Calculated properties

Ti3InSi2 (P4/mmm, No. 123) / PET-OMAD-S (machine-learned potential) / Voigt–Reuss–Hill shear modulus: 37.77 GPa / Hill Young's modulus EH: 103.1 GPa / stiffness matrix element C11: 225.9 GPa / stiffness matrix element C12: 60.88 GPa / stiffness matrix element C13: 90.15 GPa / stiffness matrix element C33: 209.6 GPa
LiCdAs (P6_3mc, No. 186) / PBEsol / Voigt–Reuss–Hill shear modulus: 24.10 GPa / Hill Young's modulus EH: 62.15 GPa / stiffness matrix element C11: 92.29 GPa / stiffness matrix element C12: 43.58 GPa / stiffness matrix element C13: 24.92 GPa / stiffness matrix element C33: 77.35 GPa
Sr2MgSe3 (P-3m1, No. 164) / PET-OMat-S (machine-learned potential) / Voigt–Reuss–Hill shear modulus: 24.94 GPa / Hill Young's modulus EH: 63.29 GPa / stiffness matrix element C11: 74.09 GPa / stiffness matrix element C12: 32.17 GPa / stiffness matrix element C13: 29.81 GPa / stiffness matrix element C33: 79.17 GPa
BeHg4Te5 (I-4) / PET-OMat-S (machine-learned potential) / Voigt–Reuss–Hill shear modulus: 16.29 GPa / Hill Young's modulus EH: 42.46 GPa / stiffness matrix element C11: 53.27 GPa / stiffness matrix element C12: 24.21 GPa / stiffness matrix element C13: 29.68 GPa / stiffness matrix element C33: 50.29 GPa